{"formula": "B at the Σ3 (112)[1-10] twin (coherent, symmetric tilt) in bcc W", "case": "interstitial solute, areal density 1.36 nm⁻²", "xc": "r²SCAN + Landauer transport", "remark": "this method missed its lab check on pure metals' clean boundaries; may not be converged", "segregation-induced change in GB specific resistance [fΩ m²]": 0.016, "resistance-area product [fΩ m²]": 1.01, "mean electron reflection probability [%]": 45.9, "area-normalized Landauer conductance [×10¹⁵ S/m²]": 0.4535}